Simulation summary

DFT-PBE run on AgAuF8 (space group C2) finished: crystal density = 4.63 g cm⁻³, E_hull (compound itself excluded from the hull) = 24 meV atom⁻¹, cohesive energy (E_coh) = 2.37 eV atom⁻¹
DFT (r2SCAN) run on KSrRuO4 (space group P4/nmm) finished: crystal density = 4.93 g cm⁻³, cohesive energy (E_coh) = 4.84 eV atom⁻¹
r²SCAN+rVV10 run on Bi2Sn2Se2S3 (space group Pnma), no spin finished: crystal density = 6.37 g cm⁻³, cohesive energy (E_coh) = 3.41 eV atom⁻¹
DFT (r2SCAN) run on Cs3CuO3 (space group Imm2) finished: crystal density = 4.54 g cm⁻³, E_hull (compound itself excluded from the hull) = 32 meV atom⁻¹, cohesive energy (E_coh) = 3.19 eV atom⁻¹
DFT (r2SCAN) run on LiFeF3 (space group P1) finished: crystal density = 3.74 g cm⁻³, E_hull (compound itself excluded from the hull) = 62 meV atom⁻¹, cohesive energy (E_coh) = 4.43 eV atom⁻¹
r²SCAN+U run on perovskite PrMnO3 finished: crystal density = 6.63 g cm⁻³, E_hull (compound itself excluded from the hull) = -59 meV atom⁻¹, DOS at the Fermi level = 0.03 per eV per atom
r²SCAN+rVV10 run on Zr2BCl2 (space group P-3m1) finished: crystal density = 4.56 g cm⁻³, cohesive energy (E_coh) = 5.84 eV atom⁻¹, DOS at the Fermi level = 0.224 per eV per atom
r²SCAN+U run on Lu7Cr5O18 (space group P21/c) finished: crystal density = 8.89 g cm⁻³, E_hull (compound itself excluded from the hull) = 37 meV atom⁻¹